* amorphous carbon-doped silicon oxide (SiCOH) with a methyl/Si molar ratio of unity (represented by Si22C22O33H66), one CO2 molecule, at one cell's lowest site, centred 2.13 Å from the nearest atom of the undisturbed glass, closest contact C to H 2.56 Å: r2SCAN+rVV10 (remark: not checked against measurements; the glass is a bond-switching model) solution energy (from the free gas, negative if bound) -0.42 eV, zero-point correction to the solution energy 0.03 eV
* amorphous SiOC (9 at.% C, no H, modeled as Si42C10O64), one Xe atom, at one cell's lowest site, centred 3.43 Å from the nearest atom of the undisturbed glass, closest contact Xe to O 3.47 Å: r2SCAN+rVV10 (remark: not checked against measurements; the glass is a bond-switching model) solution energy (from the free gas, negative if bound) -0.39 eV, zero-point correction to the solution energy 0.01 eV
* NiAl in Pm-3m, C trapped at a vacancy of Ni, C next to 1 Ni and 4 Al, including the vacancy's formation, C taken from diamond, removed Ni referred to the pure element: r2SCAN+rVV10 on rescaled r2SCAN geometries (remark: not checked against measurements) solution energy (without zero-point energy) 3.82 eV
* an extra Al atom in amorphous W39Si23N38, relaxed from the largest voids, mean over sites: RPBE on r2SCAN geometries (remark: not checked against measurements; a learned potential made the glass; the glass settled further at some sites) solution energy (against bulk Al) -0.59 eV
* cubic RuAl (ruthenium monoaluminide) in Pm-3m, no. 221, carbon in an interstitial position, most stable site, C next to 2 Al and 4 Ru, C taken from diamond: r2SCAN+rVV10 on rescaled r2SCAN geometries (remark: not checked against measurements) solution energy (without zero-point energy) 1.20 eV
* Zr in P63/mmc, Ta on Zr's site: RPBE on r2SCAN geometries (remark: not checked against measurements) solution energy (against bulk Ta) 0.64 eV
* orthorhombic TiSi2 (titanium disilicide) in Fddd, no. 70, substitutional ruthenium impurity at the silicon site, rich limits set by the pure elements or spontaneous vacancies, ignoring other compounds: RPBE on r2SCAN geometries (remark: not checked against measurements) solution energy (Ti-rich, Ru from bulk Ru) 0.45 eV, solution energy (Si-rich, Ru from bulk Ru) 1.22 eV
* cubic Pt (platinum) in Fm-3m, no. 225, B–vacancy complex, B next to 5 Pt, including the vacancy's formation, B taken from B2H6 with release of H2: r2SCAN meta-GGA (remark: not checked against measurements; run without spin, though r2SCAN would give the crystal moments) solution energy (without zero-point energy) 0.17 eV, solution energy (with zero-point energy) -0.17 eV
* hexagonal MoP (molybdenum monophosphide) in P-6m2, no. 187, substitutional ruthenium impurity at the phosphorus site, rich limits set by the pure elements or spontaneous vacancies, ignoring other compounds: r2SCAN meta-GGA (remark: not checked against measurements) solution energy (Mo-rich, Ru from bulk Ru) 3.19 eV, solution energy (P-rich, Ru from bulk Ru) 4.60 eV
* cubic ZrN (zirconium mononitride) in Fm-3m, no. 225, hydrogen in an interstitial position, most stable site, H next to 4 Zr and 4 N, H taken from H2 gas: r2SCAN meta-GGA (remark: not checked against measurements) solution energy (without zero-point energy) 1.38 eV, solution energy (with zero-point energy) 1.50 eV
* hexagonal Ti2AlC in P6_3/mmc, no. 194, substitutional silver impurity at the titanium site: r2SCAN meta-GGA (remark: not checked against measurements) solution energy (against bulk Ag and bulk Ti) 3.74 eV
* SiO2 in the amorphous state, one Ne atom, at one cell's lowest site, centred 3.07 Å from the nearest atom of the undisturbed glass, closest contact Ne to O 3.09 Å: r2SCAN on r2SCAN+rVV10 geometries (remark: not checked against measurements; a learned potential made the glass) solution energy (from the free gas, negative if bound) -0.07 eV